Cs4AgAuBi2 (C2/m)
functional: PBEsol
E_mix (ref. Cs₂AuBi and Cs₂AgBi, both Cmcm): 1.721 meV per atom